Q: What does PET-OMat-S (machine-learned potential) give for L21 TiCo₂Si?
A: The cell volume per atom is 11.9 A^3/atom.

Task: estimate the Stillinger-Weber (force field) result for ZnHg₄Se₂Te₃ in Cm.
Answer: cell volume per atom 30.1 A^3/atom

Task: estimate the DFT-PBEsol result for CoCu₂ in I4/mmm.
Answer: cell volume per atom 11.0 A^3/atom

Q: What does EAM (force field) give for CoNiCu₃ in Imm2?
A: The cell volume per atom is 11.5 A^3/atom.

Task: estimate the DFT-PBEsol result for Pd6AlIn in Fm-3m.
Answer: cell volume per atom 15.0 A^3/atom

Q: What does MACE-MPA-0+D3(BJ) (machine-learned potential) give for In₂Ga₂Se₃Te in Pm?
A: The cell volume per atom is 28.3 A^3/atom.

Task: estimate the rev-vdW-DF2 result for SrPbZn₂O₂S₂ in P3m1.
Answer: cell volume per atom 19.4 A^3/atom

Q: What does DFT-PBEsol give for TiCuAl₅ in Cm?
A: The cell volume per atom is 15.5 A^3/atom.

Q: What does SevenNet-l3i5 (machine-learned potential) give for Ca2AuO2Cl in R-3m?
A: The cell volume per atom is 19.4 A^3/atom.

Task: estimate the DFT (LDA) result for Ca4S3 in R-3m.
Answer: cell volume per atom 24.1 A^3/atom

Q: What does DFT-PBEsol give for Na3Ba3PBi2 in P-62m?
A: The cell volume per atom is 33.3 A^3/atom.

Task: estimate the r²SCAN+rVV10 result for Bi₃SbP₄S₄ in P1.
Answer: cell volume per atom 26.5 A^3/atom

Q: What does DFT-PBEsol give for Pt₃B₂ in R-3c?
A: The cell volume per atom is 12.1 A^3/atom.

Q: What does PET-OMat-S (machine-learned potential) give for LaVNiP2 in I-4m2?
A: The cell volume per atom is 17.3 A^3/atom.

Q: What does r²SCAN+SOC give for CaTaN₂ in R-3m?
A: The cell volume per atom is 12.0 A^3/atom.

Q: What does SevenNet-l3i5 (machine-learned potential) give for ordered CdS₀.₂Se₀.₈ in Immm?
A: The cell volume per atom is 23.2 A^3/atom.

Task: estimate the DFT (r2SCAN) result for CdHg₄SeTe₄ in Imm2.
Answer: cell volume per atom 34.2 A^3/atom

Task: estimate the PET-MAD-S 1.6 (machine-learned potential) result for HfPd₂Si₂ in I4/mmm.
Answer: cell volume per atom 15.5 A^3/atom

Task: estimate the DFT-PBEsol result for Na₄CuAgCl₆ in Cmmm.
Answer: cell volume per atom 20.5 A^3/atom

Task: estimate the hybrid DFT (HSE06) result for LiBa2AgP2 in P-6m2.
Answer: cell volume per atom 25.8 A^3/atom

Q: What does DFT-PBEsol give for Ba₃SrMg₄Ag₄ in Amm2?
A: The cell volume per atom is 29.5 A^3/atom.

Task: estimate the hybrid DFT (HSE06) result for Ru₂Rh₃Pt₂ in C2/m.
Answer: cell volume per atom 13.8 A^3/atom

Q: What does DFT (r2SCAN) give for Hf₅ZrFe₈In₂ in C2/m?
A: The cell volume per atom is 15.0 A^3/atom.

Task: estimate the DFT (r2SCAN) result for CaPdBN in P4/nmm.
Answer: cell volume per atom 13.5 A^3/atom